Relaxed structures from a DFT study of C on Si's site at the C core of the basal 90° Shockley partial in SiC (P63mc)

They can include metastable forms and reference structures, such as a clean host or a free molecule. Learned potentials proposed many of the starting structures, and made any amorphous part.

The defect in the dipole's cell (C449Si447), relaxed in r2SCAN:
896
Lattice="19.5527 -20.1928 -1.5565 17.7566 20.1928 1.5522 0 0 12.3107" pbc="T T T"
C 8.889 -5.498 -0.065
C 17.582 -17.965 -0.014
Si 19.373 -17.342 -0.009
C 19.457 -15.449 -0.01
Si 15.94 -14.794 -0.011
Si 21.246 -14.825 -0.01
C 15.97 -12.904 -0.011
C 21.285 -12.922 -0.011
Si 14.206 -12.273 -0.011
Si 19.513 -12.288 -0.011
Si 24.857 -12.318 -0.017
C 14.204 -10.399 -0.012
C 19.521 -10.396 -0.01
C 24.868 -10.405 -0.012
Si 12.428 -9.787 -0.014
Si 17.742 -9.764 -0.01
Si 23.085 -9.759 -0.01
Si 28.434 -9.766 -0.013
C 12.409 -7.913 -0.019
C 17.719 -7.871 -0.009
C 23.076 -7.847 -0.008
C 28.442 -7.835 -0.007
Si 8.882 -7.347 -0.036
Si 14.167 -7.277 -0.009
Si 19.488 -7.24 -0.008
Si 24.858 -7.201 -0.007
Si 30.235 -7.208 -0.016
C 14.122 -5.398 -0.004
C 19.433 -5.349 -0.006
C 24.828 -5.288 -0.002
C 30.261 -5.29 -0.02
Si 10.641 -4.879 -0.019
Si 5.414 -4.805 -0.022
Si 15.866 -4.742 -0.004
Si 21.198 -4.706 -0.007
Si 32.082 -4.69 -0.011
Si 26.618 -4.62 0.032
C 10.652 -3.051 -0.014
C 5.501 -2.916 -0.017
C 15.756 -2.849 0.006
C 21.08 -2.81 -0.01
C 32.165 -2.784 -0.017
Si 3.797 -2.237 0.009
Si 13.965 -2.242 0.007
Si 19.258 -2.196 -0.003
Si 24.639 -2.116 0.013
Si 30.376 -2.108 -0.029
C 13.714 -0.355 0.046
C 19.045 -0.311 0
C 36.015 -0.303 -0.006
C 26.562 -2.685 0.092
C 4.066 -0.348 0.068
Si 5.954 0.235 0.118
Si 11.887 0.255 0.09
Si 27.168 0.537 0.372
C 8.095 -2.998 1.355
Si 25.076 0.535 1.405
C 20.236 -17.98 1.532
C 22.123 -15.468 1.53
C 16.808 -15.432 1.527
Si 23.924 -14.856 1.523
Si 18.586 -14.808 1.528
C 13.326 -12.881 1.528
C 18.624 -12.912 1.528
C 23.956 -12.944 1.523
Si 16.857 -12.28 1.527
Si 22.18 -12.298 1.527
C 11.548 -10.408 1.526
C 16.859 -10.396 1.527
C 22.192 -10.396 1.528
C 27.54 -10.415 1.525
Si 9.772 -9.804 1.523
Si 15.083 -9.773 1.527
Si 20.409 -9.762 1.529
Si 25.761 -9.759 1.527
C 9.763 -7.939 1.51
C 15.061 -7.89 1.526
C 20.39 -7.862 1.53
C 25.762 -7.835 1.531
Si 11.527 -7.321 1.525
Si 16.821 -7.253 1.529
Si 22.167 -7.227 1.531
Si 27.549 -7.19 1.536
C 11.502 -5.461 1.528
C 6.265 -5.446 1.512
C 16.767 -5.367 1.532
C 22.116 -5.331 1.532
C 27.556 -5.27 1.548
Si 8.037 -4.856 1.452
Si 13.224 -4.769 1.529
Si 18.521 -4.724 1.533
Si 23.89 -4.677 1.535
Si 29.384 -4.657 1.533
C 2.893 -2.869 1.538
C 13.128 -2.863 1.542
C 18.403 -2.83 1.535
C 23.772 -2.782 1.537
C 29.455 -2.76 1.534
Si 6.4 -2.331 1.521
Si 11.334 -2.271 1.523
Si 16.598 -2.212 1.542
Si 21.934 -2.175 1.534
Si 33.119 -2.173 1.527
C 1.353 -0.316 1.549
C 21.687 -0.292 1.531
C 33.363 -0.28 1.5
C 9.404 0.285 1.536
Si 19.886 0.329 1.541
Si 35.165 0.336 1.523
Si 29.926 0.395 1.524
C 9.043 1.886 1.457
C 19.722 2.222 1.543
Si 10.766 2.717 1.525
Si 5.191 2.789 1.546
Si 16.151 2.823 1.548
Si 21.467 2.866 1.541
Si 31.859 2.895 1.544
C 10.68 4.629 1.536
C 5.255 4.689 1.538
C 16.067 4.714 1.544
C 21.395 4.75 1.546
C 31.922 4.781 1.543
Si 7.066 5.285 1.514
Si 12.466 5.303 1.542
Si 17.838 5.356 1.544
Si 28.426 5.459 1.548
C 7.082 7.213 1.53
C 12.441 7.218 1.543
C 17.798 7.252 1.544
C 23.119 7.284 1.547
C 28.426 7.324 1.543
Si 10.654 7.847 1.54
Si 16.013 7.871 1.544
Si 21.342 7.889 1.545
Si 26.651 7.918 1.548
C 10.658 9.767 1.544
C 16.008 9.765 1.545
C 21.33 9.767 1.543
C 26.644 9.779 1.538
Si 14.23 10.401 1.545
Si 19.559 10.398 1.543
Si 24.868 10.386 1.539
C 14.252 12.308 1.547
C 19.574 12.289 1.544
C 24.866 12.254 1.533
Si 16.042 12.93 1.547
Si 21.35 12.902 1.541
C 16.098 14.824 1.549
C 21.394 14.785 1.541
Si 17.894 15.45 1.548
Si 27.66 -2.093 1.608
C 10.902 -0.306 1.607
C 16.37 -0.327 1.559
Si 3.163 0.301 1.563
Si 14.541 0.291 1.581
C 3.361 2.192 1.551
C 14.377 2.183 1.553
C 30.083 2.289 1.558
C 24.91 2.387 1.552
Si 26.662 2.992 1.603
C 26.665 4.847 1.574
Si 23.146 5.405 1.552
C 18.008 17.347 1.554
Si 16.259 17.995 1.551
C 6.811 -0.484 1.744
C 28.155 -0.239 1.738
C 8.38 -0.428 2.393
Si 8.835 -2.325 2.889
Si 8.882 -7.332 3.043
C 8.88 -5.47 3.015
Si 10.619 -4.827 3.049
Si 24.68 -2.12 3.045
C 24.406 -0.237 3.002
C 30.821 -0.249 3.015
Si 22.549 0.36 3.05
Si 7.952 2.683 2.99
C 7.966 4.615 3.027
C 17.577 -17.964 3.065
Si 19.37 -17.341 3.069
C 19.455 -15.448 3.067
Si 15.951 -14.781 3.067
Si 21.244 -14.824 3.067
C 15.977 -12.896 3.068
C 21.284 -12.922 3.066
Si 14.208 -12.275 3.068
Si 19.512 -12.288 3.067
Si 24.858 -12.317 3.06
C 14.206 -10.402 3.067
C 19.52 -10.396 3.068
C 24.868 -10.404 3.066
Si 12.431 -9.792 3.064
Si 17.741 -9.765 3.067
Si 23.085 -9.759 3.067
Si 28.433 -9.764 3.066
C 12.416 -7.923 3.059
C 17.718 -7.872 3.068
C 23.076 -7.847 3.069
C 28.442 -7.834 3.075
Si 14.169 -7.277 3.061
Si 19.487 -7.241 3.069
Si 24.858 -7.202 3.07
Si 30.235 -7.207 3.077
C 14.125 -5.396 3.061
C 19.431 -5.351 3.071
C 24.831 -5.291 3.07
C 30.263 -5.29 3.085
Si 5.415 -4.808 3.058
Si 15.866 -4.741 3.07
Si 21.196 -4.708 3.071
Si 32.089 -4.697 3.074
Si 26.621 -4.622 3.077
C 5.507 -2.928 3.061
C 10.579 -2.932 3.062
C 15.755 -2.847 3.076
C 21.074 -2.815 3.071
C 32.184 -2.802 3.078
C 26.57 -2.689 3.079
Si 3.794 -2.246 3.074
Si 13.96 -2.24 3.083
Si 19.256 -2.198 3.074
Si 30.413 -2.112 3.07
C 13.652 -0.361 3.127
C 3.994 -0.349 3.101
C 19.035 -0.313 3.073
C 36.005 -0.301 3.074
Si 5.793 0.243 3.131
Si 0.509 0.321 3.091
Si 17.233 0.313 3.084
Si 32.565 0.361 3.052
C 6.076 2.13 3.073
C 11.672 2.131 3.104
C 17.067 2.206 3.083
C 22.352 2.247 3.082
C 32.712 2.256 3.076
C 27.526 2.377 3.149
Si 2.492 2.829 3.092
Si 13.457 2.787 3.097
Si 18.823 2.844 3.08
Si 24.069 2.93 3.102
Si 34.487 2.871 3.076
Si 29.277 2.999 3.093
C 13.378 4.683 3.084
C 18.74 4.731 3.082
C 24.03 4.802 3.101
C 29.3 4.852 3.083
Si 9.762 5.267 3.068
Si 15.158 5.337 3.084
Si 20.5 5.375 3.083
Si 25.782 5.446 3.107
Si 31.07 5.437 3.082
C 9.76 7.198 3.078
C 15.122 7.24 3.083
C 20.463 7.264 3.083
C 25.77 7.313 3.091
Si 7.981 7.854 3.072
Si 13.333 7.858 3.083
Si 18.684 7.88 3.082
Si 23.994 7.906 3.086
Si 29.31 7.921 3.082
C 13.332 9.765 3.084
C 18.673 9.767 3.082
C 23.984 9.773 3.079
Si 11.553 10.416 3.083
Si 16.9 10.4 3.083
Si 22.213 10.394 3.08
C 11.569 12.341 3.086
C 16.92 12.298 3.084
C 22.22 12.276 3.079
Si 18.702 12.92 3.083
Si 23.994 12.876 3.071
Si 13.367 12.95 3.085
C 18.756 14.809 3.085
C 13.413 14.851 3.085
Si 20.542 15.43 3.082
Si 15.224 15.467 3.087
C 15.33 17.366 3.088
Si 18.916 17.98 3.092
Si 11.764 0.241 3.196
Si 27.875 0.564 3.444
Si 8.361 0.228 4.31
Si 8.025 -4.853 4.547
C 8.067 -2.981 4.48
Si 29.97 0.54 4.473
C 8.808 2.084 4.527
C 20.235 -17.979 4.606
C 22.123 -15.466 4.605
C 16.806 -15.434 4.606
Si 23.923 -14.852 4.6
Si 18.586 -14.81 4.608
C 13.322 -12.888 4.607
C 18.624 -12.913 4.607
C 23.956 -12.941 4.6
Si 16.857 -12.28 4.607
Si 22.18 -12.297 4.604
C 11.549 -10.408 4.603
C 16.859 -10.396 4.607
C 22.191 -10.396 4.606
C 27.539 -10.414 4.602
Si 9.773 -9.804 4.598
Si 15.083 -9.771 4.604
Si 20.409 -9.761 4.607
Si 25.761 -9.757 4.605
C 9.765 -7.94 4.582
C 15.059 -7.886 4.603
C 20.392 -7.86 4.608
C 25.76 -7.833 4.609
Si 11.527 -7.319 4.589
Si 16.821 -7.253 4.606
Si 22.169 -7.224 4.608
Si 27.544 -7.181 4.615
C 6.262 -5.452 4.591
C 11.506 -5.454 4.582
C 16.766 -5.368 4.608
C 22.123 -5.326 4.609
C 27.534 -5.246 4.627
Si 13.245 -4.793 4.604
Si 18.521 -4.725 4.61
Si 23.901 -4.67 4.608
Si 29.339 -4.606 4.61
C 2.897 -2.863 4.615
C 13.179 -2.913 4.616
C 18.403 -2.832 4.612
C 23.806 -2.767 4.6
C 29.337 -2.631 4.606
Si 11.415 -2.358 4.63
Si 6.382 -2.294 4.601
Si 16.6 -2.215 4.615
Si 21.945 -2.172 4.603
Si 33.13 -2.174 4.609
C 1.369 -0.317 4.636
C 16.386 -0.329 4.619
C 21.687 -0.293 4.58
C 33.363 -0.282 4.606
Si 14.572 0.29 4.635
Si 19.885 0.328 4.602
Si 35.163 0.337 4.616
Si 25.116 0.387 4.601
C 3.373 2.187 4.633
C 14.398 2.183 4.627
C 19.718 2.221 4.617
C 24.957 2.285 4.633
C 30.141 2.391 4.622
Si 10.69 2.695 4.611
Si 5.206 2.781 4.63
Si 16.161 2.826 4.623
Si 21.46 2.866 4.618
Si 31.892 2.937 4.618
C 10.658 4.623 4.618
C 5.26 4.684 4.618
C 16.072 4.715 4.621
C 21.392 4.752 4.622
C 26.662 4.834 4.649
C 31.941 4.809 4.619
Si 7.068 5.282 4.592
Si 12.455 5.298 4.62
Si 17.84 5.358 4.621
Si 23.14 5.418 4.628
Si 28.426 5.449 4.632
C 7.084 7.213 4.606
C 12.437 7.216 4.621
C 17.8 7.253 4.621
C 23.115 7.292 4.624
C 28.426 7.317 4.623
Si 10.653 7.851 4.617
Si 16.015 7.872 4.621
Si 21.34 7.893 4.622
Si 26.651 7.917 4.626
C 10.658 9.77 4.62
C 16.008 9.766 4.621
C 21.329 9.77 4.619
C 26.643 9.777 4.616
Si 14.23 10.404 4.621
Si 19.558 10.399 4.621
Si 24.869 10.389 4.616
C 14.252 12.311 4.623
C 19.574 12.289 4.621
C 24.868 12.26 4.61
Si 16.042 12.931 4.623
Si 21.35 12.902 4.618
C 16.097 14.826 4.625
C 21.394 14.784 4.618
Si 17.894 15.452 4.625
C 18.007 17.35 4.63
Si 16.256 17.995 4.628
Si 27.378 -2.065 4.674
C 6.615 -0.4 4.671
Si 3.191 0.297 4.658
Si 26.668 2.973 4.676
C 11.017 -0.528 4.845
C 26.891 -0.233 4.799
C 9.489 -0.551 5.523
Si 8.975 -2.38 5.973
C 17.582 -17.965 6.141
Si 19.374 -17.343 6.146
C 19.458 -15.449 6.146
Si 15.94 -14.794 6.145
Si 21.247 -14.825 6.146
C 15.971 -12.904 6.145
C 21.286 -12.923 6.144
Si 14.206 -12.273 6.144
Si 19.514 -12.288 6.145
Si 24.855 -12.313 6.14
C 14.204 -10.399 6.143
C 19.521 -10.396 6.145
C 24.866 -10.401 6.144
Si 12.428 -9.788 6.141
Si 17.742 -9.764 6.145
Si 23.084 -9.757 6.145
Si 28.433 -9.765 6.143
C 12.41 -7.914 6.136
C 17.719 -7.871 6.145
C 23.075 -7.846 6.147
C 28.442 -7.835 6.149
Si 8.882 -7.346 6.117
Si 14.169 -7.28 6.143
Si 19.488 -7.24 6.147
Si 24.857 -7.2 6.149
Si 30.234 -7.208 6.14
C 8.888 -5.495 6.087
C 14.127 -5.403 6.147
C 19.433 -5.35 6.148
C 30.261 -5.29 6.135
Si 10.644 -4.883 6.136
Si 5.411 -4.81 6.13
Si 15.871 -4.746 6.15
Si 21.198 -4.706 6.147
Si 32.082 -4.69 6.144
C 10.652 -3.052 6.147
C 5.495 -2.924 6.128
C 21.081 -2.811 6.145
C 32.165 -2.784 6.139
Si 19.259 -2.197 6.15
Si 30.376 -2.108 6.127
C 24.229 -0.261 6.105
C 36.016 -0.303 6.148
C 30.644 -0.216 6.08
Si 22.484 0.351 6.13
Si 32.499 0.371 6.124
C 11.692 2.124 6.149
Si 7.956 2.725 6.106
C 7.961 4.644 6.134
Si 23.994 12.873 6.15
C 24.828 -5.287 6.154
Si 26.618 -4.62 6.188
C 15.77 -2.855 6.157
C 26.562 -2.685 6.248
Si 13.986 -2.251 6.161
Si 3.794 -2.238 6.16
Si 24.638 -2.116 6.168
C 13.779 -0.364 6.185
C 4.063 -0.345 6.217
C 19.046 -0.312 6.151
Si 11.988 0.232 6.233
Si 0.506 0.322 6.164
Si 17.231 0.312 6.164
C 6.104 2.139 6.184
C 17.066 2.205 6.164
C 22.343 2.246 6.153
C 32.7 2.257 6.155
C 27.514 2.354 6.228
Si 2.489 2.832 6.167
Si 13.467 2.797 6.158
Si 18.823 2.841 6.16
Si 24.064 2.934 6.155
Si 29.268 2.947 6.176
Si 34.484 2.868 6.158
C 13.384 4.69 6.159
C 18.74 4.73 6.161
C 24.027 4.803 6.159
C 29.293 4.821 6.169
Si 9.762 5.284 6.151
Si 15.162 5.34 6.159
Si 20.5 5.374 6.161
Si 25.782 5.444 6.181
Si 31.064 5.426 6.16
C 9.761 7.21 6.156
C 15.125 7.241 6.159
C 20.463 7.263 6.161
C 25.769 7.311 6.167
Si 7.979 7.858 6.15
Si 13.336 7.86 6.158
Si 18.684 7.88 6.16
Si 23.994 7.905 6.163
Si 29.31 7.922 6.16
C 13.334 9.765 6.159
C 18.673 9.767 6.16
C 23.984 9.773 6.156
Si 11.555 10.413 6.16
Si 16.899 10.4 6.161
Si 22.213 10.393 6.158
C 11.575 12.331 6.164
C 16.92 12.299 6.162
C 22.22 12.274 6.156
Si 13.37 12.948 6.165
Si 18.702 12.92 6.161
C 13.419 14.847 6.167
C 18.756 14.811 6.162
Si 20.543 15.432 6.16
Si 15.227 15.466 6.165
C 15.337 17.364 6.168
Si 18.918 17.98 6.171
Si 5.939 0.241 6.267
Si 27.168 0.537 6.527
Si 9.405 0.208 7.357
C 8.073 -3.024 7.517
Si 8.03 -4.872 7.611
Si 25.075 0.534 7.56
C 8.973 2.098 7.578
C 20.237 -17.981 7.688
C 22.125 -15.468 7.687
C 16.808 -15.432 7.683
Si 23.926 -14.856 7.682
Si 18.586 -14.808 7.683
C 13.326 -12.881 7.684
C 18.624 -12.912 7.683
C 23.957 -12.944 7.681
Si 16.857 -12.28 7.683
Si 22.181 -12.298 7.683
C 11.549 -10.408 7.681
C 16.86 -10.397 7.683
C 22.192 -10.397 7.684
C 27.54 -10.415 7.682
Si 9.772 -9.804 7.678
Si 15.084 -9.775 7.682
Si 20.409 -9.762 7.685
Si 25.761 -9.759 7.683
C 9.763 -7.939 7.664
C 15.062 -7.892 7.681
C 20.39 -7.862 7.686
C 25.762 -7.835 7.687
Si 11.528 -7.322 7.68
Si 16.822 -7.255 7.685
Si 22.166 -7.227 7.686
Si 27.549 -7.19 7.692
C 6.257 -5.453 7.667
C 11.507 -5.461 7.684
C 16.77 -5.369 7.687
C 22.116 -5.331 7.688
C 27.556 -5.27 7.703
Si 13.239 -4.785 7.685
Si 18.524 -4.725 7.688
Si 23.89 -4.677 7.69
Si 29.384 -4.657 7.689
C 2.892 -2.87 7.692
C 13.165 -2.894 7.698
C 18.409 -2.832 7.69
C 23.771 -2.782 7.692
C 29.455 -2.76 7.689
Si 6.373 -2.358 7.674
Si 11.393 -2.31 7.684
Si 16.607 -2.215 7.697
Si 21.933 -2.175 7.689
Si 33.12 -2.173 7.682
C 1.351 -0.317 7.703
C 16.387 -0.33 7.714
C 21.685 -0.293 7.687
C 33.364 -0.28 7.656
Si 3.16 0.301 7.718
Si 14.57 0.287 7.74
Si 19.884 0.328 7.697
Si 35.166 0.336 7.678
Si 29.927 0.395 7.68
C 3.359 2.192 7.706
C 14.383 2.18 7.708
C 19.722 2.221 7.699
C 30.084 2.289 7.714
C 24.909 2.386 7.708
Si 5.187 2.793 7.702
Si 10.756 2.76 7.677
Si 16.153 2.823 7.703
Si 21.467 2.865 7.696
Si 31.859 2.895 7.699
C 5.253 4.693 7.694
C 10.691 4.661 7.691
C 16.068 4.714 7.699
C 21.395 4.75 7.701
C 26.664 4.847 7.729
C 31.922 4.781 7.699
Si 7.059 5.304 7.672
Si 12.472 5.318 7.698
Si 17.838 5.356 7.699
Si 23.146 5.405 7.707
Si 28.426 5.459 7.704
C 7.079 7.226 7.688
C 12.445 7.228 7.698
C 17.799 7.252 7.699
C 23.119 7.284 7.702
C 28.426 7.324 7.698
Si 10.656 7.854 7.696
Si 16.014 7.871 7.699
Si 21.342 7.889 7.699
Si 26.651 7.918 7.703
C 10.658 9.771 7.699
C 16.008 9.766 7.7
C 21.33 9.767 7.697
C 26.644 9.779 7.693
Si 14.23 10.403 7.7
Si 19.559 10.398 7.698
Si 24.868 10.387 7.694
C 14.252 12.309 7.703
C 19.573 12.288 7.699
C 24.866 12.255 7.688
Si 16.042 12.93 7.702
Si 21.349 12.901 7.696
C 16.098 14.825 7.703
C 21.392 14.783 7.695
Si 17.895 15.451 7.703
C 18.009 17.347 7.707
Si 16.26 17.995 7.706
Si 27.66 -2.093 7.764
C 11.152 -0.42 7.751
Si 26.662 2.992 7.758
C 6.736 -0.521 7.893
C 28.155 -0.239 7.893
C 8.251 -0.52 8.595
Si 8.805 -2.344 9.068
Si 7.947 2.713 9.138
C 17.578 -17.964 9.221
Si 19.37 -17.342 9.225
C 19.455 -15.448 9.223
Si 15.95 -14.781 9.223
Si 21.244 -14.824 9.223
C 15.977 -12.896 9.223
C 21.284 -12.922 9.222
Si 14.208 -12.275 9.224
Si 19.512 -12.288 9.223
Si 24.86 -12.322 9.219
C 14.206 -10.402 9.222
C 19.52 -10.396 9.224
C 24.87 -10.407 9.222
Si 12.431 -9.792 9.22
Si 17.741 -9.765 9.223
Si 23.086 -9.76 9.223
Si 28.433 -9.765 9.223
C 12.416 -7.924 9.215
C 17.718 -7.872 9.224
C 23.076 -7.848 9.225
C 28.442 -7.834 9.231
Si 8.882 -7.337 9.199
Si 14.171 -7.282 9.218
Si 19.487 -7.241 9.225
Si 24.858 -7.202 9.225
Si 30.235 -7.208 9.233
C 8.877 -5.479 9.172
C 14.131 -5.406 9.219
C 19.431 -5.351 9.228
C 24.83 -5.291 9.226
C 30.263 -5.29 9.24
Si 5.411 -4.817 9.217
Si 10.614 -4.828 9.204
Si 15.871 -4.744 9.226
Si 21.196 -4.708 9.227
Si 32.089 -4.697 9.23
Si 26.621 -4.622 9.232
C 5.497 -2.939 9.222
C 10.572 -2.935 9.211
C 15.768 -2.851 9.233
C 21.074 -2.815 9.228
C 32.184 -2.802 9.234
C 26.57 -2.689 9.235
Si 3.788 -2.248 9.232
Si 13.979 -2.246 9.241
Si 19.256 -2.198 9.232
Si 24.679 -2.12 9.201
Si 30.413 -2.112 9.226
C 19.035 -0.314 9.232
C 36.006 -0.302 9.23
C 24.405 -0.237 9.157
C 30.821 -0.249 9.17
Si 0.51 0.32 9.247
Si 17.233 0.312 9.247
Si 22.548 0.36 9.206
Si 32.565 0.361 9.207
C 6.075 2.126 9.224
C 11.667 2.121 9.243
C 17.067 2.205 9.24
C 22.352 2.247 9.238
C 32.712 2.256 9.232
Si 2.494 2.828 9.249
Si 13.454 2.785 9.247
Si 18.823 2.844 9.236
Si 34.487 2.871 9.232
Si 29.277 3 9.249
C 7.96 4.634 9.189
C 13.379 4.683 9.238
C 18.74 4.731 9.237
C 29.3 4.852 9.238
Si 9.762 5.277 9.225
Si 15.158 5.337 9.239
Si 20.5 5.375 9.238
Si 31.07 5.437 9.237
C 9.76 7.205 9.233
C 15.123 7.24 9.239
C 20.463 7.264 9.238
C 25.77 7.313 9.246
Si 7.98 7.854 9.232
Si 13.334 7.861 9.239
Si 18.684 7.879 9.238
Si 23.994 7.906 9.241
Si 29.31 7.921 9.238
C 13.333 9.767 9.24
C 18.673 9.766 9.237
C 23.984 9.772 9.234
Si 11.553 10.417 9.239
Si 16.899 10.4 9.238
Si 22.212 10.392 9.236
C 11.569 12.342 9.242
C 16.92 12.298 9.24
C 22.218 12.272 9.234
Si 18.701 12.919 9.239
Si 23.991 12.871 9.227
Si 13.367 12.95 9.24
C 18.756 14.809 9.24
C 13.413 14.851 9.241
Si 20.542 15.428 9.237
Si 15.224 15.467 9.242
C 15.331 17.366 9.243
Si 18.915 17.979 9.247
C 3.977 -0.351 9.262
C 13.699 -0.364 9.294
Si 5.771 0.235 9.295
Si 11.833 0.219 9.339
C 27.526 2.377 9.304
Si 24.069 2.93 9.257
C 24.03 4.802 9.256
Si 25.782 5.446 9.263
Si 27.875 0.564 9.599
Si 8.348 0.207 10.414
C 8.05 -3.016 10.648
Si 29.971 0.54 10.628
C 9.764 -7.942 10.739
Si 11.526 -7.318 10.744
C 11.505 -5.454 10.737
Si 8.019 -4.867 10.708
C 21.687 -0.293 10.737
C 8.809 2.066 10.664
C 20.235 -17.979 10.762
C 22.123 -15.466 10.76
C 16.806 -15.434 10.761
Si 23.924 -14.856 10.756
Si 18.585 -14.809 10.763
C 13.323 -12.888 10.763
C 18.623 -12.913 10.762
C 23.955 -12.945 10.756
Si 16.857 -12.28 10.763
Si 22.18 -12.298 10.76
C 11.549 -10.408 10.758
C 16.859 -10.396 10.763
C 22.192 -10.397 10.761
C 27.54 -10.418 10.758
Si 9.773 -9.805 10.754
Si 15.083 -9.772 10.761
Si 20.41 -9.761 10.762
Si 25.762 -9.759 10.761
C 15.059 -7.887 10.761
C 20.392 -7.86 10.764
C 25.761 -7.834 10.765
Si 16.821 -7.253 10.763
Si 22.169 -7.224 10.764
Si 27.544 -7.181 10.77
C 6.256 -5.462 10.75
C 16.766 -5.367 10.767
C 22.123 -5.326 10.765
C 27.534 -5.246 10.782
Si 13.248 -4.797 10.758
Si 18.521 -4.724 10.767
Si 23.901 -4.67 10.763
Si 29.339 -4.606 10.765
C 2.896 -2.865 10.775
C 13.187 -2.921 10.767
C 18.402 -2.831 10.771
C 23.806 -2.767 10.755
C 29.337 -2.631 10.761
Si 11.426 -2.371 10.777
Si 6.381 -2.301 10.758
Si 16.599 -2.214 10.777
Si 21.945 -2.173 10.76
Si 33.13 -2.174 10.764
Si 27.378 -2.065 10.83
C 6.607 -0.408 10.834
C 1.365 -0.318 10.795
C 16.382 -0.329 10.789
C 33.364 -0.282 10.762
Si 3.187 0.295 10.821
Si 14.564 0.29 10.81
Si 19.885 0.328 10.76
Si 35.163 0.337 10.772
Si 25.116 0.387 10.756
C 3.375 2.186 10.792
C 14.395 2.183 10.782
C 19.717 2.221 10.774
C 24.957 2.285 10.789
C 30.142 2.391 10.777
Si 10.685 2.684 10.754
Si 5.213 2.773 10.787
Si 16.159 2.825 10.778
Si 21.46 2.866 10.774
Si 31.893 2.937 10.773
Si 26.668 2.973 10.831
C 10.658 4.617 10.766
C 5.263 4.677 10.777
C 16.071 4.715 10.777
C 21.392 4.752 10.777
C 26.662 4.834 10.805
C 31.941 4.809 10.774
Si 7.076 5.264 10.76
Si 12.454 5.295 10.774
Si 17.84 5.357 10.777
Si 23.14 5.418 10.783
Si 28.426 5.449 10.787
C 7.087 7.202 10.771
C 12.437 7.214 10.775
C 17.8 7.252 10.777
C 23.115 7.292 10.779
C 28.426 7.317 10.779
Si 10.653 7.849 10.774
Si 16.014 7.871 10.777
Si 21.34 7.892 10.777
Si 26.651 7.916 10.782
C 10.658 9.768 10.777
C 16.008 9.766 10.777
C 21.328 9.768 10.775
C 26.644 9.777 10.771
Si 14.23 10.404 10.778
Si 19.558 10.398 10.776
Si 24.868 10.387 10.772
C 14.252 12.311 10.779
C 19.572 12.288 10.777
C 24.866 12.257 10.766
Si 16.042 12.931 10.779
Si 21.347 12.899 10.774
C 16.097 14.825 10.78
C 21.39 14.78 10.774
Si 17.894 15.452 10.78
C 18.008 17.35 10.786
Si 16.257 17.995 10.784
C 11.016 -0.548 10.961
C 26.892 -0.233 10.954
C 9.543 -0.65 11.449
Si 8.989 -2.345 12.095
C 30.643 -0.216 12.235
C 24.23 -0.261 12.26
Si 0.505 0.322 12.322
Si 17.228 0.313 12.325
Si 22.485 0.351 12.286
Si 32.499 0.371 12.28
C 6.111 2.124 12.344
C 11.69 2.134 12.291
C 17.065 2.206 12.32
C 22.344 2.247 12.308
C 32.7 2.257 12.311
Si 7.982 2.631 12.272
Si 2.49 2.831 12.323
Si 13.464 2.795 12.308
Si 18.822 2.842 12.316
Si 24.064 2.934 12.311
Si 29.268 2.947 12.331
Si 34.483 2.868 12.313
C 7.979 4.587 12.307
C 13.382 4.687 12.313
C 18.74 4.73 12.316
C 24.027 4.804 12.315
C 29.293 4.821 12.324
Si 9.764 5.263 12.307
Si 15.159 5.339 12.314
Si 20.5 5.374 12.317
Si 25.782 5.444 12.337
Si 31.064 5.426 12.315
C 9.761 7.197 12.312
C 15.124 7.24 12.315
C 20.463 7.263 12.316
C 25.769 7.311 12.323
Si 7.982 7.852 12.308
Si 13.334 7.856 12.314
Si 18.684 7.879 12.316
Si 23.994 7.905 12.318
Si 29.31 7.922 12.315
C 13.334 9.762 12.316
C 18.673 9.766 12.316
C 23.984 9.772 12.312
Si 11.556 10.411 12.316
Si 16.899 10.4 12.316
Si 22.211 10.392 12.313
C 11.575 12.33 12.32
C 16.92 12.299 12.318
C 22.217 12.271 12.312
Si 13.37 12.948 12.32
Si 18.701 12.92 12.316
Si 23.99 12.868 12.307
C 13.419 14.847 12.323
C 18.756 14.81 12.318
Si 20.543 15.431 12.317
Si 15.227 15.466 12.321
C 15.337 17.364 12.324
Si 18.918 17.98 12.329
C 27.514 2.354 12.383
